Formula & Symmetry & Case & Theory & Remark & Result \\
\hline
Si(111) terminated with one H per outermost Si atom & - & etch step (*Si)3SiH + Br2(g) → (*Si)2SiHBr + *SiBr (Br2 breaking the Si-Si back bond), lateral cell area of 1.15 nm² & HSE06-D3(BJ)//r²SCAN+rVV10 & r2SCAN+rVV10 missed its lab check on barriers; a ligand bridges two atoms, which the equation doesn't show; a lower path may exist; other bonds change too & backward reaction barrier 0.49 eV \\
the reactant complex of the gas-phase reaction HfI4 + Si(OCH3)(OSiH3)3 → Hf(OSi(OSiH3)3)I3 + CH3I & - & singlet; second reactant: a molecular model of a methoxy group; surface modeled: silica & r²SCAN-D4//ωB97X-D3(BJ) & not checked against measurements & enthalpy minus the summed enthalpies of the isolated reactants, all at 298 K -71.1 kJ/mol \\
amorphous indium gallium zinc oxide with an atomic ratio of In:Ga:Zn = 3:1:1 & - & In atom (bonded to 4 O at 2.02 to 2.11 Å), defect-free, melt-quenched sample 3 & r²SCAN with semicore states & such values missed their lab check, which had only other elements; a learned potential made the glass & ¹¹⁵In C_Q 249 MHz \\
Ga$_2$O$_3$ in the amorphous phase & - & Ga atom (bonded to 5 O; 3.73 Å from the defect) at an O vacancy holding one H (charge -1; as H on metal; the missing O was bonded to 3 Ga; nearest metals Ga at 1.6 Å, Ga at 1.6 Å, Ga at 2.1 Å, Ga at 3.3 Å and Ga at 3.4 Å) & HSE06 on r²SCAN geometries & such values missed their lab check; a learned potential made the glass; metals trap two of the electrons, and in HSE06 such forms are almost never as stable as charge +1; the sign means little, as η is near 1 & ⁷¹Ga C_Q -30.7 MHz \\
wurtzite AlN with Hf on 6.25% of the cation sites and compensating vacancies on 2.08% of the cation sites & - & (0001) film at 0% biaxial strain, one quasi-random Al44Hf3N48 cell & r²SCAN+rVV10 & - & ECN(Al) 4.0; average length of bonds to Al 1.892 angstrom; ECN(Hf) 4.2; average length of bonds to Hf 2.047 angstrom; ECN(N) 3.9; average length of bonds to N 1.898 angstrom \\
product complex for the gas-phase ligand-exchange reaction RuF5 + SiH2Cl2 → RuClF4 + SiH2ClF & - & spin multiplicity 4 & PBE0-D3(BJ)//ωB97X-D3(BJ) & not checked against measurements & enthalpy minus the summed enthalpies of the isolated reactants, all at 298 K -130.4 kJ/mol \\
Pt & No. 225 & atomic S adsorbate on the (111)-oriented surface, unreconstructed (557) slab with close-packed, square-faceted steps and 13.6 Å terraces, 1 S per 8.3 Å of step length, occupying a 3-fold hcp hollow at the step with 2 step-edge and 1 terrace Pt neighbors & PBEsol & - & height relative to the unrelaxed step edge 1.49 angstrom; signed horizontal distance from the ideal, unrelaxed step edge (downhill positive) -0.79 angstrom; minimum S-Pt distance 2.24 angstrom \\
monoclinic HfO$_2$ & - & H$_\text{i}$-H$_\text{i}$ complex, charge -1, spin 1/2, about Ci symmetry, nucleus: H with 1 H at 0.84 Å and 2 Hf at 2.05 to 2.48 Å, part of the defect and with the most spin, mean of 2 alike & PBEsol on HSE06 geometries & this charge is never the stable one & isotropic hyperfine constant a of the ¹H nucleus 124 MHz; ¹H anisotropic hyperfine constant b (A∥ = a + 2b) 11.8 MHz; spin-up minus spin-down electron count in the atom's Voronoi cell 0.182 electrons \\